LaK$_2$RbI$_6$ [R3] by r2SCAN (remark: without LO-TO splitting) => highest-frequency Γ mode without LO–TO splitting 132 cm-1
ordered InSi$_{0.25}$Ge$_{0.75}$P [Cm] by r2SCAN => calculated E$_g$ 0.6 eV
Cu$_3$InPd$_2$ [P4/mmm] by BEEF-vdW => volume per atom 15 Å³/atom
GaAuTi [F$\bar{4}$3m] by HSEsol => calculated minimum vertical band gap 1.353 eV
VCaB$_4$ [P6/mmm], fixed CaNbB$_4$ cell by r2SCAN+rVV10 => near-Fermi-level density of states (DOS, window half-width ≈ 0.2 eV) 0.419 states/eV per atom, orientationally averaged unscreened plasma frequency 3.940 eV, unscreened plasma energy in the basal plane 4.384 eV, Drude ħω_p (c-axis component) 2.852 eV, orientationally averaged ρλ figure of merit 12.56 10⁻¹⁶ Ω m², ρλ figure of merit for basal-plane transport 10.62 10⁻¹⁶ Ω m²
PtCa$_6$O$_8$ [Fm$\bar{3}$m] by PBEsol => volume per atom 14 Å³/atom
VBiO$_4$ [C2] by optB88-vdW => calculated E$_g$ 2.7 eV
Pb2GeS2Se [I4/mmm] by PBEsol => volume per atom 24 Å³/atom
InCu$_2$Rh [Cmmm] by r2SCAN => volume per atom 14 Å³/atom
In$_2$ScYN$_4$ [C2/m] by WC (remark: doubtful: it includes the strain energy of another functional's geometry) => ΔE$_f$ -0.9 eV per atom
Ga3AlSb3N [Pmm2] by r2SCAN => near-Fermi-level density of states (DOS, window half-width ≈ 0.2 eV) 0.085 states/eV per atom
YAu3P [P4mm] by r2SCAN => density 12.07 g/cm^3, nearest-neighbor distance averaged over all atoms 2.603 Å, lattice parameter a 4.028 Å, lattice constant c 6.027 Å, average distance from the Au site to the atoms in its nearest-neighbour shell 2.591 Å